formula; space group; system; method; remark; result
ScRh2Ga4; R-3m; -; optPBE-vdW; -; density of states within about 0.2 eV of the Fermi energy 0.542 states/eV per atom
Ba2Ag2Pd2Sb3; I-4m2; -; MS2; -; density of states within about 0.2 eV of the Fermi energy 0.213 states/eV per atom
SnNiIn2; P3m1; -; rSCAN; -; density of states within about 0.2 eV of the Fermi energy 0.507 states/eV per atom
ordered HgGaS1.5Te0.5; Pm; -; LDA; -; density of states within about 0.2 eV of the Fermi energy 0.137 states/eV per atom
ZrRuOsAl; F-43m; -; r2SCAN; -; "density of states within about 0.2 eV of the Fermi energy 0.825 states/eV per atom; ⟨v_F⟩ 3.862 10⁵ m/s; G_VRH 90.96 GPa; VRH Young's modulus 239.5 GPa; C11 341.2 GPa; C12 155.7 GPa"
IrCuC4; Cmmm; -; PBEsol; -; density of states within about 0.2 eV of the Fermi energy 0.487 states/eV per atom
V2CSb; P63/mmc; -; r2SCAN+D3(BJ)-ATM; -; density of states within about 0.2 eV of the Fermi energy 0.945 states/eV per atom
CaAu2; P6/mmm; -; OFR2; -; density of states within about 0.2 eV of the Fermi energy 0.295 states/eV per atom
Fe2OsB3; R32; -; LDA; -; density of states within about 0.2 eV of the Fermi energy 0.402 states/eV per atom
Zr2Ir3CuSi4; P-4m2; +3% biaxial strain in the (001) plane; r2SCAN; -; "density of states within about 0.2 eV of the Fermi energy 0.462 states/eV per atom; avg. in-plane stress (+ = tension) 3.346 GPa"
D019 WCo3; P63/mmc; +2.4% biaxial strain in the (0001) plane; HSE06; -; "density of states within about 0.2 eV of the Fermi energy 0.545 states/eV per atom; spin polarisation near the Fermi level 32.23 %; highest spin magnetic moment among all atomic sites 1.440 μ_B"
ordered Cd0.5Zn0.5S; P4/mmm; -; N12; -; "density of states within about 0.2 eV of the Fermi energy 0.177 states/eV per atom; ⟨v_F⟩ 2.829 10⁵ m/s; G_VRH 38.48 GPa; VRH Young's modulus 100.2 GPa; C11 137.2 GPa; C12 52.56 GPa"
InGa2B2Bi5; R3m; +2.4% biaxial strain in the (0001) plane; vdW-DF; -; density of states within about 0.2 eV of the Fermi energy 0.189 states/eV per atom
TiPdNi4; F-43m; +2.4% uniaxial strain along [001]; AM05; -; density of states within about 0.2 eV of the Fermi energy 1.081 states/eV per atom
Sc4BiTeSeS; P2/m; -; HSE06; -; density of states within about 0.2 eV of the Fermi energy 0.381 states/eV per atom
Pd5Hg; C2/m; -; LDA; -; density of states within about 0.2 eV of the Fermi energy 1.419 states/eV per atom
Y6In2O; Fm-3m; -; LDA; -; density of states within about 0.2 eV of the Fermi energy 0.882 states/eV per atom
Zr2PdSi2; Immm; -; vdW-DF; doubtful: the average over energy may be far from the value at the Fermi level itself, and can even change the other way; density of states within about 0.2 eV of the Fermi energy 0.681 states/eV per atom
Sr2Mn4PbSi3; Amm2; -; optB86b-vdW; -; "density of states within about 0.2 eV of the Fermi energy 0.496 states/eV per atom; spin polarisation near the Fermi level 7.21 %; highest spin magnetic moment among all atomic sites 2.004 μ_B"
AlWTiHf2N5; Imm2; +1% uniaxial strain along [010]; WC; -; density of states within about 0.2 eV of the Fermi energy 0.371 states/eV per atom
CuAu2Sn4; R-3m; -; PBEsol; -; "density of states within about 0.2 eV of the Fermi energy 0.406 states/eV per atom; G_VRH 19.58 GPa; VRH Young's modulus 54.51 GPa; C11 105.7 GPa; C12 76.94 GPa; C13 66.99 GPa"
CoNi2Li; P4/mmm; -; PBEsol+SOC; -; "density of states within about 0.2 eV of the Fermi energy 0.796 states/eV per atom; highest spin magnetic moment among all atomic sites 1.579 μ_B; largest magnitude of the atomic orbital moment μ_L 0.072 μ_B"
Nb2Cr3Ru; R-3m; -; SCAN; -; density of states within about 0.2 eV of the Fermi energy 1.404 states/eV per atom
Cd3PbSe4; Pm-3m; on the lattice of Cd3PbS4; MS1; -; density of states within about 0.2 eV of the Fermi energy 0.127 states/eV per atom